DFT results

Crystal & Case & Method & Remark & Result \\
\hline
metal-ferroelectric-metal stack of (111)-oriented Pca2_1 ZrO$_2$ and Mo(111) electrodes at zero bias & 6 cation layers thick, bcc Mo strained to match the film, single domain with abrupt interfaces, polarization relative to cubic fluorite & LDA on r2SCAN+rVV10 geometries & not checked against measurements; the electrode is strained by up to 6.8% & out-of-plane electric field E$_z$ inside the film (negative if antiparallel to P) 1.8 MV/cm \\
tetragonal-phase (P4mm) BaTiO$_3$(001) with SrO-terminated SrMoO$_3$(001) top and bottom contacts shorted together & t$_{FE}$ = 17 cation layers, TiO$_2$-terminated, cubic perovskite SrMoO$_3$ strained to the FE lattice, sharp interfaces, single domain & TASK on r2SCAN+rVV10 geometries & not checked against measurements; carriers spilled into the film in r2SCAN+rVV10, so barriers and fields reflect a pinned band edge, not the interface & out-of-plane electric field E$_z$ inside the film (negative if antiparallel to P) -1.8 MV/cm \\
parallel-plate capacitor of wurtzite-type GaN(0001) with both Ir(111) plates grounded & film thickness 8 cation planes, face-centered cubic iridium strained in-plane to match the film, atomically sharp interfaces, single-domain state & LDA on r2SCAN+rVV10 geometries & not checked against measurements & out-of-plane electric field E$_z$ inside the film (negative if antiparallel to P) 2.8 MV/cm \\
polar tetragonal (P4mm) BaTiO$_3$(001) slab between the (001) faces of two short-circuited silver electrodes & 16 cation planes thick, ending in TiO2 below and BaO above, fcc Ag strained to fit the film, abrupt single-domain model, polarized toward the top interface & LDA on r2SCAN+rVV10 geometries & not checked against measurements; carriers spilled into the film in r2SCAN+rVV10, so barriers and fields reflect a pinned band edge, not the interface & out-of-plane electric field E$_z$ inside the film (negative if antiparallel to P) 0.0 MV/cm \\
shorted capacitor of monoclinic (P21/c) ZrO2 (001) between Si-ended CoSi2(001) electrodes & 8 cation planes thick, clamped to the polar phase's lattice, twofold axis a along the polar phase's long axis, fluorite-type CoSi2 strained to fit the film, abrupt single-domain model & TASK on r2SCAN+rVV10 geometries & not checked against measurements & magnitude of the out-of-plane electric field in the film 0.0 MV/cm \\
(001)-oriented polar orthorhombic Hf$_{0.5}$Zr$_{0.5}$O$_2$ (space group Pca2_1) between short-circuited (110)-oriented platinum electrodes & 8 cation layers, ordered cation arrangement, fcc platinum pseudomorphic to the film, single ferroelectric domain, abrupt junctions, P relative to centrosymmetric cubic fluorite & LDA on r2SCAN+rVV10 geometries & not checked against measurements; the electrode is strained by up to 5.7%; an electrode reconstructed & out-of-plane electric field E$_z$ inside the film (negative if antiparallel to P) 2.6 MV/cm \\
parallel-plate capacitor of wurtzite-type Al$_{0.67}$Sc$_{0.33}$N(0001) with both Pt(001) plates grounded & 8 cation monolayers, chemically ordered with zigzag rows of the minor cation, single-domain state, abrupt contacts to fcc Pt strained onto the film & TASK on r2SCAN+rVV10 geometries & not checked against measurements; the electrode is strained by up to 5.8% & out-of-plane electric field E$_z$ inside the film (negative if antiparallel to P) 1.2 MV/cm \\
metal-ferroelectric-metal stack of (111)-oriented Pca2_1 Hf$_{0.5}$Zr$_{0.5}$O$_2$ and Cr(111) electrodes at zero bias & t$_{FE}$ = 6 cation layers, cation-ordered, Cr (bcc) strained to the FE, abrupt interfaces, single domain, P referenced to Fm-3m fluorite & LDA on r2SCAN+rVV10 geometries & not checked against measurements; the electrode is strained by up to 6.0%; sensitive to spin & out-of-plane electric field E$_z$ inside the film (negative if antiparallel to P) 2.4 MV/cm \\
(111)-oriented polar orthorhombic Hf$_{0.5}$Zr$_{0.5}$O$_2$ (space group Pca2_1) between short-circuited (0001)-oriented ruthenium electrodes & 6 cation planes thick, ordered alloy, hcp Ru strained to fit the film, abrupt single-domain model, polarization counted from cubic fluorite, with W in place of all the outermost cations and 1 O added for each outermost cation at its top interface, polarized away from the top interface & r2SCAN+rVV10 & not checked against measurements; the film became distorted at an interface & out-of-plane electric field E$_z$ inside the film (negative if antiparallel to P) 1.6 MV/cm \\
NbN/AlN/NbN stack in short circuit ((0001)-oriented wurtzite film, N-terminated (111) electrodes) & single-domain film of 8 cation layers, sharp interfaces, rocksalt NbN electrodes strained to the film lattice & LDA on r2SCAN+rVV10 geometries & not checked against measurements; an electrode reconstructed & out-of-plane electric field E$_z$ inside the film (negative if antiparallel to P) -4.8 MV/cm \\
short-circuited Ru(0001)/wurtzite Al$_{0.67}$Sc$_{0.33}$N(0001)/Ru(0001) capacitor & thickness: 8 cation planes, alloy ordering: zigzag chains of the minority cation, electrodes: hcp Ru strained to the film, model: abrupt, single-domain & RPBE on r2SCAN+rVV10 geometries & not checked against measurements & out-of-plane electric field E$_z$ inside the film (negative if antiparallel to P) 1.7 MV/cm \\
MFM capacitor at V = 0 (film: Pca21 Hf$_{0.5}$Zr$_{0.5}$O$_2$ (001), both electrodes: TiN (111) with Ti termination) & 8 cation planes thick, ordered alloy, rock-salt TiN strained to fit the film, abrupt single-domain model, polarization counted from cubic fluorite, with 1 O added for each outermost cation at its top interface, polarized toward the top interface & PBEsol on r2SCAN+rVV10 geometries & not checked against measurements; a band edge is near the Fermi level in r2SCAN+rVV10, so carriers may spill into the film & out-of-plane electric field E$_z$ inside the film (negative if antiparallel to P) -2.7 MV/cm \\
short-circuited WN(0001)/Al$_{0.67}$Sc$_{0.33}$N(0001)/WN(0001) capacitor with a wurtzite film and N-terminated electrodes & 8 cation layers, cation-ordered alloy with the minority species in zigzag chains, NiAs-structured WN strained into lattice match with the film, sharp-interface monodomain model & PBEsol in Quantum ESPRESSO on r2SCAN+rVV10 geometries & not checked against measurements; an electrode reconstructed; a band edge is near the Fermi level in r2SCAN+rVV10, so carriers may spill into the film & out-of-plane electric field E$_z$ inside the film (negative if antiparallel to P) 2.1 MV/cm \\
a shorted capacitor of polar (Pca21) Hf0.5Zr0.5O2 (001) between Al(111) electrodes & 8 cation planes thick, ordered alloy, fcc Al strained to fit the film, abrupt single-domain model, polarization counted from cubic fluorite & PBEsol in Quantum ESPRESSO on r2SCAN+rVV10 geometries & not checked against measurements; the electrode is strained by up to 6.9% & out-of-plane electric field E$_z$ inside the film (negative if antiparallel to P) 0.1 MV/cm \\
IrO$_2$/GaN/IrO$_2$ stack in short circuit ((0001)-oriented wurtzite film, O-terminated (101) electrodes) & 8 cation layers, rutile IrO$_2$ strained to match the film, single-domain state & r2SCAN+rVV10 & not checked against measurements; the electrode is strained by up to 5.6%; an interface reacted & out-of-plane electric field E$_z$ inside the film (negative if antiparallel to P) 3.5 MV/cm \\
polar tetragonal (P4mm) KNbO$_3$(001) slab between the (001) faces of two short-circuited silver electrodes & 17 cation planes thick, ending in NbO2, fcc Ag strained to fit the film, abrupt single-domain model, polarity named as it started & LDA on r2SCAN+rVV10 geometries & not checked against measurements; the film lost most of its polarization as it relaxed; sensitive to the k-mesh; carriers spilled into the film in r2SCAN+rVV10, so barriers and fields reflect a pinned band edge, not the interface; rough, as the potential in the film isn't linear & out-of-plane electric field E$_z$ inside the film (negative if antiparallel to P) 0.1 MV/cm \\
parallel-plate capacitor of wurtzite-type Al$_{0.75}$Sc$_{0.25}$N(0001) with both Ni(111) plates grounded & 8 cation monolayers, chemically ordered with zigzag rows of the minor cation, single-domain state, abrupt contacts to fcc Ni strained onto the film & PBEsol on r2SCAN+rVV10 geometries & not checked against measurements & out-of-plane electric field E$_z$ inside the film (negative if antiparallel to P) 1.6 MV/cm \\
a shorted capacitor of polar (Pca21) Hf0.5Zr0.5O2 (001) between Mo(110) electrodes & 8 cation planes thick, ordered alloy, bcc Mo strained to fit the film, abrupt single-domain model, polarization counted from cubic fluorite, with 1 O removed for each outermost cation at its top interface, polarized toward the top interface & RPBE on r2SCAN+rVV10 geometries & not checked against measurements & out-of-plane electric field E$_z$ inside the film (negative if antiparallel to P) -5.2 MV/cm \\
(001)-oriented polar orthorhombic ZrO$_2$ (space group Pca2_1) between short-circuited (111)-oriented silver electrodes & t$_{FE}$ = 8 cation layers, Ag (fcc) strained to the FE, abrupt interfaces, single domain, P referenced to Fm-3m fluorite & RPBE on r2SCAN+rVV10 geometries & not checked against measurements; the electrode is strained by up to 5.3% & out-of-plane electric field E$_z$ inside the film (negative if antiparallel to P) -0.8 MV/cm \\
parallel-plate capacitor of wurtzite-type Al$_{0.67}$Sc$_{0.33}$N(0001) with both Al(111) plates grounded & 8 cation planes thick, ordered alloy with zigzag chains of the rarer cation, fcc Al strained to fit the film, abrupt single-domain model, with 1 N removed and 1 O added for each outermost cation at its top interface, polarized toward the top interface & LDA on r2SCAN+rVV10 geometries & not checked against measurements; an electrode reconstructed; carriers spilled into the film in r2SCAN+rVV10, so barriers and fields reflect a pinned band edge, not the interface & out-of-plane electric field E$_z$ inside the film (negative if antiparallel to P) -5.4 MV/cm \\
parallel-plate capacitor of wurtzite-type ZnO(0001) with both Au(111) plates grounded & film thickness 8 cation planes, face-centered cubic gold strained in-plane to match the film, atomically sharp interfaces, single-domain state & self-consistent HSE06 on r2SCAN+rVV10 geometries & not checked against measurements; an electrode reconstructed; carriers spilled into the film in r2SCAN+rVV10, so barriers and fields reflect a pinned band edge, not the interface; a hybrid is unreliable in the metal & out-of-plane electric field E$_z$ inside the film (negative if antiparallel to P) -3.9 MV/cm \\
a shorted capacitor of wurtzite Al0.67Sc0.33N (0001) between Ti-ended TiN(111) electrodes & 8 cation planes thick, ordered alloy with zigzag chains of the rarer cation, at +1% biaxial strain, rock-salt TiN strained to fit the film, abrupt single-domain model & TASK on r2SCAN+rVV10 geometries & not checked against measurements & out-of-plane electric field E$_z$ inside the film (negative if antiparallel to P) 6.6 MV/cm \\
a shorted capacitor of polar (Pca21) ZrO2 (001) between Pd(111) electrodes & 8 cation planes thick, fcc Pd strained to fit the film, abrupt single-domain model, polarization counted from cubic fluorite & PBEsol on r2SCAN+rVV10 geometries & not checked against measurements; the electrode is strained by up to 5.9% & out-of-plane electric field E$_z$ inside the film (negative if antiparallel to P) 1.7 MV/cm \\
a shorted capacitor of polar (Pca21) Hf0.5Zr0.5O2 (001) between B-ended ZrB2(0001) electrodes & 8 cation planes thick, ordered alloy, AlB2-type ZrB2 strained to fit the film, abrupt single-domain model, polarization counted from cubic fluorite & RPBE on r2SCAN+rVV10 geometries & not checked against measurements & out-of-plane electric field E$_z$ inside the film (negative if antiparallel to P) 2.1 MV/cm \\
a shorted capacitor of tetragonal (P4mm) PbTiO3 (001) between SrO-ended SrRuO3(001) electrodes & 17 cation planes thick, ending in TiO2, cubic perovskite SrRuO3 strained to fit the film, abrupt single-domain model, with Sn in place of all the outermost cations at its top interface, polarized toward the top interface & r2SCAN+rVV10 & not checked against measurements; sensitive to spin; a band edge is near the Fermi level in r2SCAN+rVV10, so carriers may spill into the film & out-of-plane electric field E$_z$ inside the film (negative if antiparallel to P) -4.0 MV/cm \\
tetragonal-phase (P4mm) BaTiO$_3$(001) with SrO-terminated SrRuO$_3$(001) top and bottom contacts shorted together & 17 cation planes thick, ending in TiO2, cubic perovskite SrRuO3 strained to fit the film, abrupt single-domain model, with Al in place of all the outermost cations at its top interface, polarized toward the top interface & r2SCAN+rVV10 & not checked against measurements; sensitive to spin & out-of-plane electric field E$_z$ inside the film (negative if antiparallel to P) 0.1 MV/cm \\
parallel-plate capacitor of wurtzite-type Zn$_{0.67}$Mg$_{0.33}$O(0001) with both Ir(111) plates grounded & 8 cation monolayers, chemically ordered with zigzag rows of the minor cation, single-domain state, abrupt contacts to fcc Ir strained onto the film & r2SCAN+rVV10 & not checked against measurements; a band edge is near the Fermi level in r2SCAN+rVV10, so carriers may spill into the film & out-of-plane electric field E$_z$ inside the film (negative if antiparallel to P) 5.1 MV/cm \\
(001)-oriented polar orthorhombic HfO$_2$ (space group Pca2_1) between short-circuited (111)-oriented platinum electrodes & t$_{FE}$ = 8 cation layers, Pt (fcc) strained to the FE, abrupt interfaces, single domain, P referenced to Fm-3m fluorite & TASK on r2SCAN+rVV10 geometries & not checked against measurements; the electrode is strained by up to 6.2%; an electrode reconstructed & out-of-plane electric field E$_z$ inside the film (negative if antiparallel to P) 1.6 MV/cm \\
SrRuO$_3$(001)/wz-AlN(0001)/SrRuO$_3$(001) heterostructure in short circuit with SrO electrode termination at both interfaces & 8-cation-layer film, SrRuO$_3$ (cubic perovskite) strained to the film lattice, abrupt monodomain model & RPBE on r2SCAN+rVV10 geometries & not checked against measurements; an electrode reconstructed; carriers spilled into the film in r2SCAN+rVV10, so barriers and fields reflect a pinned band edge, not the interface & out-of-plane electric field E$_z$ inside the film (negative if antiparallel to P) -27.0 MV/cm \\
a shorted capacitor of wurtzite Al0.67Sc0.33N (0001) between Re(0001) electrodes & 8 cation planes thick, ordered alloy with zigzag chains of the rarer cation, hcp Re strained to fit the film, abrupt single-domain model & RPBE on r2SCAN+rVV10 geometries & not checked against measurements & out-of-plane electric field E$_z$ inside the film (negative if antiparallel to P) 0.7 MV/cm \\
a shorted capacitor of tetragonal (P4mm) PbTiO3 (001) between Rh-ended RhAl(001) electrodes & 16 cation planes thick, ending in TiO2 below and PbO above, CsCl-type RhAl strained to fit the film, abrupt single-domain model, polarized away from the top interface & LDA on r2SCAN+rVV10 geometries & not checked against measurements; the electrode is strained by up to 7.8%; carriers spilled into the film in r2SCAN+rVV10, so barriers and fields reflect a pinned band edge, not the interface & out-of-plane electric field E$_z$ inside the film (negative if antiparallel to P) -3.3 MV/cm \\
a shorted capacitor of wurtzite AlN (0001) between Hf-ended HfN(111) electrodes & 8 cation planes thick, rock-salt HfN strained to fit the film, abrupt single-domain model & RPBE on r2SCAN+rVV10 geometries & not checked against measurements & out-of-plane electric field E$_z$ inside the film (negative if antiparallel to P) 8.9 MV/cm \\